## TaV3O10 (space group #75), neutral missing O atom (Va(O)), O-rich chemical potentials
DFT-r2SCAN results
formation energy: 2.0 eV